First-principles data

Q: What does DFT-HSE06 give for Zn3La3Mg6AsP8 (P321, trigonal) (far configuration)?
A: The shortest As–As distance is 8.206 Å.